Simulation summary

Formula & Case & Functional & Work function [eV] \\
\hline
NbS2 & sheet, two layers, parallel, S over S & LDA & 6.32 \\